| Crystal | Space group | System | Functional | Work function [eV] | measured |
|---|---|---|---|---|---|
| CrB-type niobium monoboride | - | (111) surface | r2SCAN | 4.2 | NbB (Cmcm): work function 3.61 eV (298 K) |
| Ti3SiN | #63 | (011) surface | r2SCAN | 3.7 | - |
| HfTi2C | #65 | (100) surface | r2SCAN | 4.1 | - |
| Nb2PtTe6 | #12 | (40-3) surface | r2SCAN+D4 | 4.9 | - |
| Sc4Pt2In5 | #10 | (10-1) surface | r2SCAN | 4.4 | - |
| CoRu3 | P63/mmc | (10-10) surface | r2SCAN | 4.8 | - |
| Hf2Pd3Zn | P-3m1 | (11-20) surface | r2SCAN | 4.1 | - |
| InZr2Te4 | #10 | (001) surface | PBEsol | 3.9 | - |
| L12 Cu3Au | #221 | (221) surface | r2SCAN | 4.7 | - |
| La4CoNi | Pmc21 | (010) surface, no spin | r2SCAN | 2.3 | - |
| Ta5V | #65 | (151) surface | PBEsol | 4.4 | - |
| LuCu4In | #216 | (110) surface | r2SCAN | 4.2 | - |
| CaSc4Au5 | #123 | (001) surface | r2SCAN | 2.5 | - |
| A15 V3As | - | (221) surface | r2SCAN | 4.0 | - |
| Co9Ge4H2 | #42 | (100) surface | r2SCAN | 4.6 | - |
| La2MgIn8 | #123 | (113) surface | r2SCAN | 3.8 | - |
| Ti4Os5Al | #123 | (110) surface | r2SCAN | 4.8 | - |
| Th3OsTe2 | #62 | (013) surface | r2SCAN | 3.2 | - |
| La2InGe2 | P4/mbm | (301) surface | r2SCAN+rVV10 | 3.4 | - |
| alpha-manganese monoarsenide | - | (10-10) surface | r2SCAN | 4.9 | - |
| FeCoSi | Pnma | (013) surface | r2SCAN | 4.8 | - |
| Ag8Au3 | C2/m | (113) surface | r2SCAN | 4.6 | - |
| Ti6ON2 | #162 | (2-1-12) surface | r2SCAN | 3.1 | - |
| MgNi2Sn2 | P-3m1 | (10-10) surface, no spin | r2SCAN | 3.8 | - |